| Crystal | Symmetry | Theory | Result | lab value |
|---|---|---|---|---|
| UAl₂Si₂ | P-3m1, no. 164 | r2SCAN | largest local moment 2.42 μ_B; spontaneous magnetization 0.33 T; magnitude of the spin polarization at the Fermi level 22 %; energetic preference for ferromagnetism over the lowest-lying alternative ordering 30.9 meV per magnetic atom | - |
| ThPt3B | P4mm | r2SCAN+rVV10 | ρ_calc 16.68 g/cm3; decomposition energy (negative if stable) -51 meV atom⁻¹; cohesive energy 7.21 eV/atom; N(E_F) 0.50 per eV per atom | - |
| GaZrSbO6 | P312 | r2SCAN | ρ_calc 6.14 g/cm3; decomposition energy (negative if stable) 43 meV atom⁻¹; cohesive energy 5.53 eV/atom | - |
| 0.7-µm-thick AlAs layer doped at 1 × 10¹⁵ cm⁻³ | - | PBE bands matched to HSE06, with golden-rule ionisation and PBE phonon scattering in an energy-diffusion equation | field at which the hole impact ionization coefficient reaches 10⁴ cm⁻¹ 0.537 MV/cm | - |
| NbPt₅P | P4/mmm, no. 123 | PBEsol | ρ_calc 17.03 g/cm3; N(E_F) 0.69 per eV per atom | - |
| ScCuGa₃ | I4mm, no. 107 | r2SCAN | ρ_calc 6.38 g/cm3; decomposition energy (negative if stable) 53 meV atom⁻¹; cohesive energy 3.68 eV/atom; N(E_F) 0.19 per eV per atom | - |
| NiAsSe | P2₁3, no. 198 | r2SCAN | ρ_calc 7.08 g/cm3; decomposition energy (negative if stable) -12 meV atom⁻¹; cohesive energy 3.66 eV/atom; N(E_F) 0.52 per eV per atom | NiAsSe (jolliffeite, Pa-3): density = 7.1 g/cm³ |
| Si: silicon with 1 As added and 2 Si removed, structure 6dce01 | - | PBEsol | energy change from the start -0.69 eV | - |